Task: estimate the DFT (PBEsol) result for the band of the O-H stretch of hydrogen-bonded OH bonded to Si (the higher in wavenumber of 2 such; one mode per cell) at the reacting site before the step O-SiHCl2* + H2O → O-SiHCl(OH)* + HCl (earlier: SiHCl3 binds at O-H and loses Cl as HCl) on amorphous SiO2 with 4.1 OH per nm² (1.5 nm² cell) (remark: such values missed their lab check in r2SCAN+rVV10; one small patch, and a learned potential made the glass).
Answer: harm. freq. 3306 cm-1

Task: estimate the HSE06 at r2SCAN's lattice result for the N_Si–Bi_Si pair in c-elemental silicon (charge 0, C3v symmetry, local vibrational mode: the only one, 2-fold degenerate).
Answer: harmonic vibrational frequency (64-site supercell, single k-point) 692 cm-1